First-principles data

formula  symmetry  case  method  remark  result
SiO2 on biaxially strained Si0.75Ge0.25(001) (in-plane lattice constant of Si)  -  Si dangling bond (backed by two Si and one Ge, a centre of the Pb family) with added SH near the interface, 0.9 Å into the Si0.75Ge0.25 from interface 1  HISS  one site in one model; the site was built around H, so may be tight; a lower structure may be missing; its depth differs with its charge; not checked against measurements  passivation reaction energy (negative if exothermic) exchanging atoms with orthorhombic S8 and H2 molecules (Fermi level at mid-gap of Si0.75Ge0.25) -1.70 eV; passivation reaction energy (negative if exothermic) from H2S, releasing 1/2 H2 (Fermi level at mid-gap of Si0.75Ge0.25) -1.20 eV
an extra Rh atom in amorphous As2Se3  -  mean over cells' lowest sites  r²SCAN  not checked against measurements; a learned potential made the glass; the guest binds to a flaw of the glass in some cells  transition level above valence band (+3/+1) 0.04 eV; transition level above valence band (+1/-1) 0.63 eV
uncovered (111) face of aluminum  -  I atom (bonded to Si, and to Al of the surface; one of 2 alike) of intact adsorbed SiH2I2, coverage 0.91 per nm²  RPBE ΔSCF on r2SCAN+rVV10 geometries  its lab check passed, but had no case like this  core-level I 3d5/2 binding energy (from the Fermi level, calibrated to one measured line) 619.48 eV
cubic Y2O3  -  substitutional nickel impurity at the yttrium site (NiY), on the Y site with 6 O neighbours at a mean 2.28 Å, net spin 2 μB at charge -1 and 1 μB at charge -2, in a metastable form at charge -2  HSE06  one vibration describes it poorly; such values missed their lab check  Huang Rhys factor (charge -1, from the geometry of charge -2) 80; effective phonon energy (charge -1, along the -1/-2 configuration coordinate) 21 meV; effective phonon energy (charge -2, along the -1/-2 configuration coordinate) 19 meV
C2 adsorbed on Al-terminated Ni2Al3(10-11)  -  -  r2SCAN+rVV10//rev-vdW-DF2  the same calculation in rev-vdW-DF2 missed its lab check  formation energy (against CH4(g) and H2(g)) 3.83 eV
zircon-type ZrSiO4  -  hydrogen interstitial complexed with a hydrogen interstitial (H_i–H_i), charge +1, spin 1/2, about C1 symmetry, nucleus: Zr with 8 O at 2.16 to 2.49 Å, with the most spin  HSE06  hardly checked against measurements for such a metal; this charge is never the stable one; much of the isotropic part may be the PAW potential's error; the isotropic part is numerically unsure by about 3 MHz; the orbital term is left out, and may be large; the isotropic part lacks core polarization  isotropic ⁹¹Zr hyperfine coupling a 157 MHz
clean GaAs(001)-β2(2×4)  -  neutral Ge atom on Ga's site, 2.55 nm² cell  rev-vdW-DF2//r2SCAN+rVV10  r2SCAN+rVV10 missed its lab check  segregation energy from the sixth atomic layer to the second atomic layer (a threefold site) (negative if favourable) -0.48 eV
the reaction Ti(CH3)Cl3* → Ti(CH3)Cl2* + Cl* on Si-terminated C54-TiSi2(111) precovered with 8.8 CH3 per nm²  -  1.36 nm² cell  harmonic transition-state theory on rev-vdW-DF2  this method missed its lab check on clean surfaces' barriers; the barrier may be too high, as the path starts above the reactants' lowest state; the surface itself rearranges; the layer rearranges into a higher form than its reference, and a lower one may exist; may include a further rebuilding of the surface; may be too fast, as any rise to the separated fragments isn't counted  log10 of the reaction probability per collision from the gas (300 °C, if the layer doesn't block it) -19.3
2H-AlN  -  substitutional zirconium impurity at the aluminum site complexed with a nitrogen monovacancy (ZrAl–VN), charge -1, spin 1/2, about Cs symmetry, nucleus: Al with 4 N at 1.87 to 1.90 Å, 5.3 Å from the atom with the most spin, mean of 2 alike  r2SCAN on HSE06 geometries  -  net spin on the atom (in its Voronoi cell) 0.011 electrons
Zn6 cluster adsorbed on the bare theta-TaN(0001) surface with Ta termination  -  lowest heaped or upright form  GGA-PBEsol  -  shortest Zn-Zn distance within the cluster 2.46 Å; shortest distance to a surface Ta atom 2.59 Å; net Bader charge on the cluster -1.05 e; net Hirshfeld spin moment on the cluster 0.0 μB; adhesion energy against the free cluster frozen in this shape (positive if bound) 10.54 eV
amorphous Ga-Zn oxide (Ga:Zn = 5:1)  -  Ga atom (bonded to 6 O; to 5 O without the defect; 3.96 Å from the defect) at interstitial H (charge -1; as H on metal; nearest metals Ga at 1.6 Å, Ga at 2.3 Å, Ga at 2.6 Å, Ga at 3.0 Å and Ga at 3.2 Å)  LAK on r2SCAN geometries  such values missed their lab check; a learned potential made the glass; usually not the lowest form at this charge  quadrupole coupling C_Q of ⁷¹Ga -18.4 MHz
diffusion of the pair of substitutional P and a vacancy on Ni sites along the Σ9 (221)[1-10] symmetric tilt grain boundary in CsCl-type NiAl  -  -  RPBE  not checked against measurements  segregation energy from the same defect in bulk NiAl (negative if bound) -1.61 eV
monoclinic ZrO2  -  substitutional magnesium impurity at the zirconium site complexed with a substitutional niobium impurity at the zirconium site (MgZr–NbZr), charge -2, spin 1/2, about C1 symmetry, nucleus: O with 1 Nb at 2.00 Å, 1 Zr at 2.00 Å and 1 Mg at 2.04 Å, 2.0 Å from the atom with the most spin  HSE06  -  principal ¹⁷O hyperfine value (smallest in size) -1.75 MHz; principal ¹⁷O hyperfine value (middle in size) 4.76 MHz; principal ¹⁷O hyperfine value (largest in size) 6.06 MHz; core-polarization part of the isotropic ¹⁷O hyperfine coupling -0.76 MHz
Hf(N(CH3)2)4(NH3) adsorbed on the Hf/N-terminated (100) surface of HfN  -  -  optB88-vdW//rev-vdW-DF2  the same calculation in rev-vdW-DF2 missed its lab check  formation energy (against Hf(s), CH4(g), NH3(g) and H2(g)) 1.57 eV
hexagonal GeO2  -  germanium monovacancy complexed with a hydrogen interstitial (V_Ge–H_i), charge -3, C1 symmetry, local vibrational mode: the 3rd highest of 3, mostly of atoms other than the defect's H, in a phonon gap  r²SCAN  its lab check passed, but had no case like this  harmonic wavenumber 800 cm-1; harmonic wavenumber (72-site cell, one k-point) 803 cm-1; harmonic wavenumber (¹⁸O in place of ¹⁶O at an O 1.05 Å from the defect's H) 766 cm-1
fluorinated monoclinic HfO2(001) surface with 7.6 bridging F atoms per nm²  -  Si atom (in Cl3Si; bonded to 3 Cl, and to O of the surface) of reacted SiCl4 (split into Cl3Si (on Hf and O) and Cl (on Hf)), coverage 0.95 per nm²  r2SCAN ΔSCF on r2SCAN+rVV10 geometries  not checked against measurements; one of several forms of this termination; the surface is metastable, as it has a lower form; other products may be lower  core-level Si 2p3/2 binding-energy shift (relative to Si bonded to 4 Cl in gaseous SiCl4) -1.04 eV; initial-state part of the Si 2p3/2 shift (relative to Si bonded to 4 Cl in gaseous SiCl4) 0.02 eV; final-state (screening) part of the Si 2p3/2 shift (relative to Si bonded to 4 Cl in gaseous SiCl4) -1.06 eV
intermediate in the gas-phase ligand metathesis InH2Cl + BH3 → InH3 + BH2Cl  -  singlet, with both the old and the new bonds  ωB97X-D3(BJ)  -  In-Cl distance (bond that the reaction breaks) 2.49 Å; In-Cl Mayer bond order (bond that the reaction breaks) 0.48; B-H distance (bond that the reaction breaks) 1.28 Å; B-H Mayer bond order (bond that the reaction breaks) 0.66; In-H distance (bond that the reaction forms) 1.97 Å; In-H Mayer bond order (bond that the reaction forms) 0.30
reaction Si2Cl6* → SiCl2SiCl3* + Cl* on Si-terminated PtSi(011) (axes b < a < c) precovered with 5.7 Cl per nm²  -  1.58 nm² cell  rev-vdW-DF2  this method missed its lab check on clean surfaces' barriers; the surface itself rearranges; DFT didn't follow the whole path; it binds differently on the clean surface  energy of the transition state less that on the clean surface, both relative to the gas 1.95 eV
adsorbed SiF2I2 on the Mo–Si-terminated t-MoSi2(110) surface (t = tetragonal)  -  -  RPBE//rev-vdW-DF2  the same calculation in rev-vdW-DF2 missed its lab check  adsorption energy (negative if bound) -0.75 eV; formation energy (against HF(g), SiH4(g), HI(g) and H2(g)) -4.12 eV
reconstructed, unterminated β-Si3N4(0001) slab  -  one impact of a neutral 25 eV Ar atom, incident along the normal, aimed at a point 0.1 Å from the middle of the widest gap between the top atoms, on a line that passes 0.24 Å from N 1.7 Å below the top and 1.54 Å from Si 1.9 Å below the top, slab at 0 K, at the moment of the greatest force on the projectile  r²SCAN  not checked against measurements; one trajectory, not a mean  potential energy (relative to the slab at rest and the projectile far away) 10.21 eV
HfZrO4  Pc  substitutional fluorine impurity at the oxygen site complexed with a substitutional scandium impurity at the hafnium site (FO–ScHf), polar orthorhombic phase, Hf and Zr in alternate (001) planes, charge -1, spin 1/2, on the O site with 2 Hf and 1 Zr at a mean 2.11 Å, about C1 symmetry, nucleus: Zr with 6 O at 2.08 to 2.27 Å and 1 F at 2.34 Å, with the most spin  r2SCAN on HSE06 geometries  -  net spin on the atom (in its Voronoi cell) 0.418 electrons
gaseous WPhCl5  -  name: pentachloro(phenyl)tungsten  G0W0@ωB97X-D3(BJ)//ωB97X-D3(BJ)  not checked against measurements  binding energy of occupied level 19 (counted from the highest, with levels of like energy grouped) 15.7 eV; binding energy of occupied level 20 (counted from the highest, with levels of like energy grouped) 17.4 eV; binding energy of occupied level 21 (counted from the highest, with levels of like energy grouped) 19.7 eV; binding energy of occupied level 22 (counted from the highest, with levels of like energy grouped) 23.6 eV; binding energy of occupied level 23 (counted from the highest, with levels of like energy grouped) 24.7 eV; binding energy of occupied level 24 (counted from the highest, with levels of like energy grouped) 25.1 eV
ZnTe  F-43m  cleavage along the (100) plane, cut between atomic planes 1.53 Å apart, with Zn outermost on one side and Te on the other  r²SCAN  on a k-mesh that may miss the band edges  computed band gap (at a rigid opening of 0.15 Å) 1.69 eV; computed band gap (at a rigid opening of 0.3 Å) 1.55 eV; computed band gap (at a rigid opening of 0.45 Å) 1.36 eV; computed band gap (at a rigid opening of 0.6 Å) 1.12 eV; computed band gap (at a rigid opening of 0.8 Å) 0.75 eV; computed band gap (at a rigid opening of 0.97 Å) 0.38 eV
reaction Al(CH3)3(g) + 1/4 [CuCl]4(g) → Cu(s) + Al(CH3)2Cl(g) + CH3(g)  -  -  RPBE//rev-vdW-DF2  this method missed its lab check, putting depositions too far uphill  electronic reaction energy 0.59 eV; reaction free energy with each gas at 1 bar (200 °C) 0.06 eV; reaction free energy with each gas at 1 bar (300 °C) -0.04 eV; reaction free energy with each gas at 1 bar (400 °C) -0.13 eV